RPBE on rescaled r²SCAN geometries run on single O atom inserted into amorphous Ta39Al14N47, mean over sampled cells, zero-point vibrations neglected (remark: not checked against measurements; a lower path may have been missed; an unconverged hop may be higher; for H in metallic glasses such barriers are mostly above the measured ones; a learned potential made the glass) finished: activation energy Qp for permeation from gaseous triplet O2 on a per-atom basis = -1.54 eV
r²SCAN run on single H atom inserted into amorphous TaC, one amorphous cell, bottleneck saddle of the minimum-barrier percolation path, C 1.76 Å, Ta 1.83 Å, Ta 1.92 Å nearby, zero-point energy excluded (remark: not checked against measurements; for H in metallic glasses such barriers are mostly above the measured ones; a learned potential made the glass) finished: activation energy of permeability (per atom, from H2 gas) = 1.07 eV, diffusion energy barrier = 1.46 eV
RPBE on rescaled r²SCAN geometries run on single He atom inserted into amorphous MoN, in one cell, at the highest saddle of the easiest endless path, with nearby atoms Mo 1.89, N 1.92, N 2.14, N 2.16, Mo 2.19, Mo 2.30, Mo 2.32 Å away, without zero-point energy (remark: not checked against measurements; an unconverged hop may be higher; the chain of hops may not join up in DFT; for H in metallic glasses such barriers are mostly above the measured ones; a learned potential made the glass) finished: Ea,perm per atom (He gas reference) = 3.98 eV, diffusion energy barrier = 3.10 eV
r²SCAN run on single He atom inserted into amorphous TiN, in one cell, at the highest saddle of the easiest endless path, with nearby atoms N 1.96, N 2.01, N 2.13, Ti 2.14, Ti 2.16, Ti 2.17 Å away, without zero-point energy (remark: not checked against measurements; for H in metallic glasses such barriers are mostly above the measured ones; a learned potential made the glass) finished: Ea,perm per atom (He gas reference) = 2.79 eV, diffusion energy barrier = 2.17 eV
RPBE on rescaled r²SCAN geometries run on single B atom inserted into amorphous WN, single cell, highest saddle of the easiest percolating path, neighbours N 1.46, W 2.07, W 2.15, W 2.39 Å, no ZPE (remark: not checked against measurements; an unconverged hop may be higher; for H in metallic glasses such barriers are mostly above the measured ones; a learned potential made the glass) finished: permeation activation energy per atom, from α-rhombohedral B = 1.81 eV
RPBE on rescaled r²SCAN geometries run on single Cl atom inserted into amorphous Ti42C17N41, in one cell, at the highest saddle of the easiest endless path, with nearby atoms Ti 2.21, Ti 2.30, Ti 2.33, C 2.36 Å away, without zero-point energy (remark: not checked against measurements; an unconverged hop may be higher; for H in metallic glasses such barriers are mostly above the measured ones; a learned potential made the glass) finished: activation energy of permeability (per atom, from Cl2 gas) = 2.86 eV
RPBE on rescaled r²SCAN geometries run on single He atom inserted into amorphous Ru50Ta50, mean over sampled cells, zero-point vibrations neglected (remark: not checked against measurements; for H in metallic glasses such barriers are mostly above the measured ones; a learned potential made the glass) finished: Ea,perm per atom (He gas reference) = 4.18 eV
r²SCAN run on single N atom inserted into amorphous Al60Ti40, in one cell, at the highest saddle of the easiest endless path, with nearby atoms Al 1.90, Al 1.95, Ti 1.95, Ti 2.18 Å away, without zero-point energy (remark: not checked against measurements; for H in metallic glasses such barriers are mostly above the measured ones; a learned potential made the glass) finished: activation energy of permeability (per atom, from N2 gas) = -1.05 eV, diffusion energy barrier = 1.91 eV
PBEsol on rescaled r²SCAN geometries run on single O atom inserted into amorphous NbN, in one cell, at the highest saddle of the easiest endless path, with nearby atoms Nb 2.16, Nb 2.19, Nb 2.23, N 2.42, Nb 2.51, Nb 2.62, Nb 2.70 Å away, without zero-point energy (remark: not checked against measurements; for H in metallic glasses such barriers are mostly above the measured ones; a learned potential made the glass) finished: activation energy Qp for permeation from gaseous triplet O2 on a per-atom basis = -1.22 eV, diffusion energy barrier = 2.90 eV
r²SCAN run on an extra O atom in amorphous Cu50Zr50, mean over cells, without zero-point energy (remark: not checked against measurements; for H in metallic glasses such barriers are mostly above the measured ones; a learned potential made the glass) finished: activation energy Qp for permeation from gaseous triplet O2 on a per-atom basis = -3.98 eV
RPBE on rescaled r²SCAN geometries run on single B atom inserted into amorphous Ti37Al27C36, in one cell, at the highest saddle of the easiest endless path, with nearby atoms Al 2.01, Al 2.03, Al 2.20, Al 2.29, Ti 2.29 Å away, without zero-point energy (remark: not checked against measurements; for H in metallic glasses such barriers are mostly above the measured ones; a learned potential made the glass) finished: permeation activation energy per atom, from α-rhombohedral B = 1.59 eV
PBEsol on rescaled r²SCAN geometries run on an extra O atom in amorphous ZrB2, in one cell, at the highest saddle of the easiest endless path, with nearby atoms B 1.43, Zr 2.06, Zr 2.08 Å away, without zero-point energy (remark: not checked against measurements; for H in metallic glasses such barriers are mostly above the measured ones; a learned potential made the glass) finished: activation energy Qp for permeation from gaseous triplet O2 on a per-atom basis = -1.58 eV, diffusion energy barrier = 2.44 eV
PBEsol on rescaled r²SCAN geometries run on single F atom inserted into amorphous Ti42C17N41, mean over sampled cells, zero-point vibrations neglected (remark: not checked against measurements; a cell of the glass isn't fully settled; the settled glass's own saddles weren't calculated, which makes the barrier unsure; for H in metallic glasses such barriers are mostly above the measured ones; a learned potential made the glass) finished: activation energy of permeability (per atom, from F2 gas) = -1.55 eV
r²SCAN run on single S atom inserted into amorphous TiN, in one cell, at the highest saddle of the easiest endless path, with nearby atoms N 1.66, Ti 2.29, Ti 2.35, Ti 2.47, Ti 2.82 Å away, without zero-point energy (remark: not checked against measurements; one hop may have a higher saddle; for H in metallic glasses such barriers are mostly above the measured ones; a learned potential made the glass) finished: activation energy Qp for permeation from gaseous triplet S2 on a per-atom basis = 2.10 eV
r²SCAN run on single H atom inserted into amorphous Ru80P20, single supercell, highest TS on the easiest percolation path, d(Ru) = 1.69, 1.71, 1.75 Å, w/o ZPE (remark: this method missed its lab check on diffusion barriers; for H in metallic glasses such barriers are mostly above the measured ones; a learned potential made the glass) finished: activation energy of permeability (per atom, from H2 gas) = 0.69 eV, diffusion energy barrier = 0.63 eV